At the r2SCAN+U+rVV10 level, MnRbBr₂F [No. 123] shows an electron density-of-states effective mass of 0.39 mₑ, a conduction band effective density of states Nc at 300 K of 6.1e+18 per cm³, an E(next same-spin CB) − E(lowest CB) of 0.44 eV, an effective mass (holes) of 4.8 mₑ, a m*_DOS,h of 14 mₑ and a valence-band effective DOS at 300 K of 1.4e+21 per cm³.